DFT results

At the LAK level, Mg5Pt2 [P-1] shows a density of states within about 0.4 eV of the Fermi level of 0.346 states/eV per atom.